First-principles data

At the r2SCAN+rVV10 level, I4/mcm W5Si3(100) on P63mc AlN(10-10) (remark: this method failed a lab check: work of separation) shows a work of separation per unit area of 1.90 J/m^2. According to r2SCAN+rVV10, hafnium oxide (001) [P4₂/nmc] (distorted by relaxation)/ruthenium(101̄1) [P6₃/mmc] (remark: this method missed its lab check) has a bulk static dielectric constant of the film material along the film normal of 16.9 and a bulk-crystal electronic permittivity of the film material in the film's out-of-plane direction of 4.48. At the r2SCAN+rVV10 level, Pmmn RuB2(001) on I4/mmm HfH2(101) shows a work of separation per unit area of 3.74 J/m^2, a shortest film–substrate distance of 1.74 angstrom and a ΔΦ (RuB₂ relative to HfH₂) of -0.23 eV. At the r2SCAN meta-GGA level, the zinc oxide (0001)–TiZn₂ interface shows a γ_int of -0.83 J/m^2. According to r2SCAN with HSE06 band edges, the β-Ga₂O₃(010)–cobalt interface (remark: this method failed its lab check) has an n-type barrier height of 1.13 eV and a p-type barrier height of 3.05 eV. At the r2SCAN+rVV10 level, bismuth indate (010) [Pna2₁]/cadmium sulfide (110) [F4̄3m] shows a work of separation per unit area of 1.15 J/m^2, a shortest film–substrate distance of 2.20 angstrom and an interfacial dipole energy of -1.08 eV. According to r2SCAN+rVV10 with HSE06 band edges, the carbon(100) [Fd3̄m]/hafnium oxide (001) [Pbca] heterointerface has a valence-band edge of C above that of HfO₂ of 3.60 eV and a conduction-band edge of C above that of HfO₂ of 2.90 eV. In the lab, C on HfO2 shows a Schottky barrier for electrons of 2.05 eV (graphene contact). In the lab, the interface of C with HfO2 shows a valence band offset of 2.6 eV (C's edge is the higher, 120 C ALD film on H-terminated diamond). At the r2SCAN+rVV10 with HSE06 band edges level, the FeAl₆(100) [Cmcm]/magnesium germanide (110) [Fm3̄m] contact (remark: this method failed a lab check: a barrier's change between two metals on one substrate) shows an n-type barrier height of 0.16 eV and a p-type barrier height of 0.27 eV. According to r2SCAN meta-GGA, Si(001)/TiSi(101) heterointerface with Bi atoms occupying Si sites (1.69×10¹⁴ per cm²) (remark: a nearly equal site gives another shift; an idealized interface; this method failed its lab check) has a dopant energy on the Si sublattice deep inside TiSi, relative to the primary interface site of 2.11 eV. According to r2SCAN meta-GGA, interstitial F at the Al₀.₂₅Ga₀.₇₅N/GaN(0001) interface (2.85×10¹⁴ per cm²) has an energy of an interstitial in bulk GaN relative to the main interface site of 0.15 eV, an E(interstitial at interface) − E(main interface site) of 0.00 eV and an energy of an interstitial in bulk Al₀.₂₅Ga₀.₇₅N relative to the main interface site of 0.06 eV. According to r2SCAN meta-GGA, crystalline Mo3WN4 on amorphous ZrO2 (remark: a learned potential made the glass; this method failed its lab check) has a metal gate effective work function of 4.466 eV. At the r2SCAN meta-GGA level, the gallium arsenide (100)–vanadium diantimonide interface shows a γ_int of 0.82 J/m^2.